Simulation summary

When the holmium platinum fluoride HoPtF7 (P2_1/c) is calculated with r2SCAN, the Ho 5d orbital occupancy per atom is 0.9, the normalized first moment of the occupied Ho 5d projected density of states about the VBM is -4.05 eV, the Pt 5d orbital occupancy per atom is 7.3, the normalized first moment of the occupied Pt 5d projected density of states about the VBM is -3.23 eV, the F 2p orbital occupancy per atom is 5.5 and the normalized first moment of the occupied F 2p projected density of states about the VBM is -3.38 eV. When YCu4P3 (P4/mmm) is calculated with r2SCAN, the Y 4d orbital occupancy per atom is 2.3, the occupied Y 4d band centre relative to E_F is -4.11 eV, the Cu 3d orbital occupancy per atom is 9.7, the occupied Cu 3d band centre relative to E_F is -3.91 eV, the P 3p orbital occupancy per atom is 4.1 and the occupied P 3p band centre relative to E_F is -5.15 eV. We ran r2SCAN on CuInGa2 intermetallic (Cmcm) and found that its Cu 3d orbital occupancy per atom is 9.7, its occupied Cu 3d band centre relative to E_F is -3.83 eV, its In 5s orbital occupancy per atom is 1.2, its occupied In 5s band centre relative to E_F is -4.82 eV, its In 5p orbital occupancy per atom is 1.7 and its occupied In 5p band centre relative to E_F is -4.57 eV. When La2IrAu3Al4 (P-4m2) is calculated with r2SCAN, the Au 5d orbital occupancy per atom is 9.5, the occupied Au 5d band centre relative to E_F is -5.56 eV, the Al 3p orbital occupancy per atom is 2.2 and the occupied Al 3p band centre relative to E_F is -3.10 eV. When the cesium potassium gold antimonide Cs3K2AuSb2 (R-3m) is calculated with r2SCAN+rVV10, the Cs 5p orbital occupancy per atom is 6.0, the normalized first moment of the occupied Cs 5p projected density of states about the VBM is -9.91 eV, the K 3p orbital occupancy per atom is 6.0, the normalized first moment of the occupied K 3p projected density of states about the VBM is -14.94 eV, the Au 5d orbital occupancy per atom is 9.8 and the normalized first moment of the occupied Au 5d projected density of states about the VBM is -3.72 eV. We ran r2SCAN on the calcium manganese selenide Ca2MnSe3 (Pnma) and found that its Mn 3d orbital occupancy per atom is 5.4, its normalized first moment of the occupied Mn 3d projected density of states about the VBM is -2.57 eV, its Se 4p orbital occupancy per atom is 5.3 and its normalized first moment of the occupied Se 4p projected density of states about the VBM is -2.25 eV. We ran r2SCAN on SrAg5Zn7 (Imm2) and found that its Ag 4d orbital occupancy per atom is 9.9, its occupied Ag 4d band centre relative to E_F is -5.28 eV, its Zn 3d orbital occupancy per atom is 10 and its occupied Zn 3d band centre relative to E_F is -7.55 eV. We ran r2SCAN on MgAu6In (I4/mmm) and found that its Au 5d orbital occupancy per atom is 9.7, its occupied Au 5d band centre relative to E_F is -4.61 eV, its In 5s orbital occupancy per atom is 1.3, its occupied In 5s band centre relative to E_F is -6.39 eV, its In 5p orbital occupancy per atom is 2.6 and its occupied In 5p band centre relative to E_F is -4.16 eV. When SrCu4Sb2 (P42/mnm) is calculated with r2SCAN, the Cu 3d orbital occupancy per atom is 9.8, the occupied Cu 3d band centre relative to E_F is -3.11 eV, the Sb 5s orbital occupancy per atom is 1.7, the occupied Sb 5s band centre relative to E_F is -9.83 eV, the Sb 5p orbital occupancy per atom is 4.3 and the occupied Sb 5p band centre relative to E_F is -3.15 eV. We ran r2SCAN on the holmium nickel germanide HoNiGe3 (Cmmm) and found that its Ho 5d orbital occupancy per atom is 2.3, its occupied Ho 5d band centre relative to E_F is -3.01 eV, its Ni 3d orbital occupancy per atom is 8.9, its occupied Ni 3d band centre relative to E_F is -2.65 eV, its Ge 4s orbital occupancy per atom is 1.4 and its occupied Ge 4s band centre relative to E_F is -9.25 eV. When CsRaSiO3(OH) (P2_1) is calculated with r2SCAN, the Cs 5p orbital occupancy per atom is 5.9, the normalized first moment of the occupied Cs 5p projected density of states about the VBM is -6.80 eV, the H 1s orbital occupancy per atom is 0.4, the normalized first moment of the occupied H 1s projected density of states about the VBM is -6.86 eV, the Si 3p orbital occupancy per atom is 1.0 and the normalized first moment of the occupied Si 3p projected density of states about the VBM is -3.45 eV. We ran r2SCAN on Ba6AgIn5 (Cmmm) and found that its In 5p orbital occupancy per atom is 2.7 and its occupied In 5p band centre relative to E_F is -1.01 eV.